Computed values

- one N atom replacing one O atom in amorphous In-Ga-Zn oxide (In:Ga:Zn atomic ratio 4:1:1), site: O, original bonds: In 2.05/2.18/2.26/2.46 Å, Fermi level: CBM, reference states: ½N2 and ½O2: HISS (remark: a learned potential made the glass; not checked against measurements, and a related check on crystals missed; a single hole may be bound too weakly; one site in one model) energy required to form the defect in charge state 0 4.71 eV
- Al(CH3CH(CH2)CH3)3Cl adsorbed on Al/Ir-terminated IrAl(110): rev-vdW-DF2 (remark: this method missed its lab check; a bond is so stretched that an adsorbate may be little more than its pieces) ΔE_form (ref. Al(s), CH4(g), HCl(g), H2(g)) 5.19 eV
- CCHCHCHC on Pt(111): rev-vdW-DF2 (remark: this method missed its lab check) formation energy ΔEf with respect to gaseous CH4 and H2 4.95 eV
- CCHCCHO on Ru(10-11): rev-vdW-DF2 (remark: this method missed its lab check) reaction energy to form it from the gases CH4, H2O and H2 3.56 eV